TaSiC₂(112̄0) [R3m, #160], 6.4 Å film / r2SCAN (remark: doubtful: it includes the strain energy of another functional's geometry) / surface energy γ: 1.95 J m-2
LiNbO3-type zinc metastannate(112̄0), 5.4 Å film / rigid-ion Morse (force field) / surface energy γ: 1.86 J m-2
WMo₂Si₆(001) [C222, #21], 6.5 Å film / LDA / surface energy γ: 2.33 J m-2
Li₂ClF(110) [P4/mmm, #123], 7.2 Å film / SevenNet-l3i5 (machine-learned potential) (remark: doubtful: the cells may differ in a second way, such as a distortion that only some of them made, so their differences needn't come from the stated change) / surface energy γ: -0.11 J m-2
NiAg₂Cu₃(100) [C2/m, #12], 15.9 Å film / r2SCAN (remark: doubtful: it includes the strain energy of another functional's geometry) / surface energy γ: 1.33 J m-2
w-boron nitride(112̄0), 8.9 Å film / non-SCC DFTB+LJ (tight binding) / surface energy γ: 1.48 J m-2
La2GaAl2As [Imm2], (010) surface, 8.7 Å film / PBE (remark: doubtful: it includes the strain energy of another functional's geometry) / surface energy γ: 0.97 J m-2
lithium niobite (LiNbO₂), (112̄0)-oriented surface, 5.8 Å film / PBEsol / surface energy γ: 2.39 J m-2